Computed values

Within PBEsol, randomly placed Ni atoms on Cu sites in CuAl2 (space group I4/mcm) (24.8 per 100 lattice sites, or 74% of the Cu sites) is found to have a typical Cu–Cu nearest-neighbor distance of 3.56 Å, a typical shortest Cu–Ni distance for each Cu atom of 2.37 Å, a typical shortest Cu–Al distance for each Cu atom of 2.52 Å, a typical Ni–Ni nearest-neighbor distance of 2.41 Å, a typical shortest Ni–Al distance for each Ni atom of 2.47 Å and a typical Al–Al nearest-neighbor distance of 2.74 Å.